DFT results

Compound	System	Functional	Remark	Ec,int from the path's maximum slope, forward direction [MV/cm]	Intrinsic coercive field for backward switching, from the steepest slope of the energy path [MV/cm]
Si-alloyed polar Pca2₁ Hf0.5Zr0.5O2 with Si on 6.25% of cation sites	ε = 0% (biaxial), (111) film, Hf15Zr15Si2O64 SQS supercell, uniform P reversal along the tetragonal-mediated path	PBEsol	the same calculation in r2SCAN+rVV10 missed its lab check; the tetragonal structure is distorted; real films switch at far lower fields	25.3	8.7
C-alloyed polar Pca2₁ ZrO2 with C on 3.12% of cation sites	zero stress, one Zr31CO64 SQS supercell, coherent switching, oxygen moving across the cation planes, Pbcm pathway	r²SCAN	the same calculation in r2SCAN+rVV10 missed its lab check; real films switch at far lower fields	22.9	31.2
Hf0.5Zr0.5O2 (polar orthorhombic Pca2₁) doped with Ga on 12.5% of the cation sublattice and charge-balanced by vacancies on 3.12% of O sites	zero stress, one Hf14Zr14Ga4O62 SQS supercell, coherent switching, oxygen moving across the cation planes, Pbcm pathway	r2SCAN+rVV10	this method missed its lab check; includes an atom's hop to another site; real films switch at far lower fields	16.6	13.8
orthorhombic Pca2₁ Hf0.5Zr0.5O2	(001) epitaxial film, biaxial strain of +2%, alloy modelled by one Hf16Zr16O64 SQS, spatially uniform switching by oxygen transit through the metal planes, via Pbcm	r²SCAN	the same calculation in r2SCAN+rVV10 missed its lab check; real films switch at far lower fields	16.2	16.2
polar orthorhombic (Pca21) Hf0.5Zr0.5O2 with Ca on 6.25% of the cation sites and compensating vacancies on 3.12% of the O sites	stress-free, one quasi-random Hf15Zr15Ca2O62 cell, uniform polarization reversal through the tetragonal structure	LDA	the same calculation in r2SCAN+rVV10 missed its lab check; the tetragonal structure is distorted; real films switch at far lower fields	15.7	10.7
Gd-doped wurtzite Ga0.75Sc0.25N with Gd on 2.08% of cation sites	zero stress, single Ga35Sc12GdN48 SQS, homogeneous polarization switching via the nonpolar h-BN-like phase	PBEsol	the same calculation in r2SCAN+rVV10 missed its lab check; real films switch at far lower fields	23.2	23.1
polar Pca2₁ HfO2 with cation-site fractions of 3.12% La and 3.12% Ta	fully relaxed, one Hf30LaTaO64 SQS, uniform switching through the tetragonal P4_2/nmc structure	PBEsol	the same calculation in r2SCAN+rVV10 missed its lab check; real films switch at far lower fields	17.2	16.8
wurtzite AlN with In on 16.7% of the cation sites	(0001) film at 0% biaxial strain, one quasi-random Al40In8N48 cell, uniform polarization reversal through the layered hexagonal structure	LDA	the same calculation in r2SCAN+rVV10 missed its lab check; real films switch at far lower fields	39.1	39.0
polar orthorhombic HfO2 (space group Pca2_1) with 6.25% of the cations replaced by V and 3.12% of the anions replaced by N	fully relaxed at zero stress, one Hf30V2O62N2 special quasirandom structure, uniform switching path that exchanges the polar and spacer layers	LDA	the same calculation in r2SCAN+rVV10 missed its lab check; real films switch at far lower fields	16.1	15.1
polar orthorhombic (Pca21) Hf0.5Zr0.5O2 with Dy on 6.25% of the cation sites and compensating vacancies on 1.56% of the O sites	stress-free, one quasi-random Hf15Zr15Dy2O63 cell, uniform polarization reversal through the tetragonal structure	PBEsol	the same calculation in r2SCAN+rVV10 missed its lab check; real films switch at far lower fields	10.2	8.1
wurtzite AlN with B on 8.33% of the cation sites, with the dopants confined to every second basal plane	stress-free, Al44B4N48 cell, uniform polarization reversal through the layered hexagonal structure	r2SCAN+rVV10	this method missed its lab check; real films switch at far lower fields	33.2	33.2
wurtzite AlN with Ca on 4.17% of the cation sites and Zr on 4.17% of the cation sites	stress-free, one quasi-random Al44Ca2Zr2N48 cell, uniform polarization reversal through the layered hexagonal structure	LDA	the same calculation in r2SCAN+rVV10 missed its lab check; real films switch at far lower fields	23.3	23.1
HfO2 in the polar orthorhombic Pca2_1 structure doped with Si at 3.12% of cation sites and containing uncompensated O vacancies at 3.12% of O sites	zero stress, one Hf31SiO62 SQS supercell, coherent switching, oxygen moving across the cation planes, Pbcm pathway	LDA	the same calculation in r2SCAN+rVV10 missed its lab check; real films switch at far lower fields	17.7	17.9
polar orthorhombic (Pca21) HfO2 with Lu on 12.5% of the cation sites and Nb on 12.5% of the cation sites	stress-free, one quasi-random Hf24Lu4Nb4O64 cell, uniform polarization reversal with oxygen crossing the cation planes, through Pbcm	LDA	the same calculation in r2SCAN+rVV10 missed its lab check; real films switch at far lower fields	17.9	18.6
ZrO2 (polar orthorhombic Pca2₁) doped with Sr on 3.12% of the cation sublattice and charge-balanced by vacancies on 1.56% of O sites	(111) epitaxial film, biaxial strain of +1%, alloy modelled by one Zr31SrO63 SQS, spatially uniform switching where the spacer layers turn polar and the polar layers turn into spacers	r2SCAN+rVV10	this method missed its lab check; real films switch at far lower fields	8.0	7.5
ZrO2 (polar orthorhombic Pca2₁) doped with Ca on 3.12% of the cation sublattice and charge-balanced by vacancies on 1.56% of O sites	(111) epitaxial film, biaxial strain of 0%, alloy modelled by one Zr31CaO63 SQS, spatially uniform switching where the spacer layers turn polar and the polar layers turn into spacers	r2SCAN+rVV10	this method missed its lab check; real films switch at far lower fields	8.3	7.4